| Compound | Space group | Theory | Remark | Computed VBM–CBM gap [eV] | experiment |
|---|---|---|---|---|---|
| K3Na(TeO3)2 | P-3 | hybrid DFT (HSE06) | - | 4.6 | - |
| Rb2HgZn2GeTe6 | C2/c | r2SCAN+rVV10 | - | 0.3 | - |
| (NF3)(CF4) | Cm | hybrid DFT (HSE06) | - | 9.4 | - |
| BaCeN2 | P63/mmc | hybrid DFT (HSE06) | - | 1.5 | - |
| TlBiSe2 | Fd-3m | r2SCAN+rVV10 | without spin-orbit coupling | 0.2 | - |
| La3Ga2Al3O12 | I41/acd | DFT (r2SCAN) | - | 4.1 | - |
| HgZnSi2As4 | Pc | HSEsol | - | 1.6 | - |
| IrSiS | P21/c | hybrid DFT (HSE06) | - | 1.9 | - |
| K2CuVSe2S2 | Fdd2 | hybrid DFT (HSE06) | - | 2.1 | - |
| MgAl2BiSbTe | P3m1 | hybrid DFT (HSE06) | - | 1.2 | - |
| RbMg3AuTe4 | R-3m | HSEsol | - | 2.3 | - |
| Cs4CuCdSnAs | Pmma | hybrid DFT (HSE06) | - | 0.9 | - |
| Al2O3 | R-3 | DFT (r2SCAN) | - | 6.3 | Al2O3 (phase not stated): band gap = 8.7 eV (approximate value) |
| NbWO4 | Cmmm | optB86b-vdW | - | 0.0 | - |
| CdBe5Se6 | Cm | hybrid DFT (HSE06) | - | 3.4 | - |
| Tl2Hg4AlBr3Cl6 | P1 | HSEsol | - | 3.8 | - |